First-principles data

With HSE06 on r2SCAN+rVV10 geometries, we obtain for a free-standing (100) film of 6 cation layers cut from antipolar orthorhombic (Pbca) Hf0.5Zr0.5O2 (indexed on a 10.0 × 5.2 × 5.1 Å cell, Hf and Zr in alternate planes, with 1 × (O added as a peroxide) on each face per 27 Å² cell) (remark: not checked against measurements; the bare film is only metastable) an energy change on O2 uptake by the bare film to form peroxide, per oxygen atom added (negative if favored) of 0.259 eV and a change in ionization potential relative to the bare film (from the bulk VBM, averaged over both surfaces) of 0.01 eV.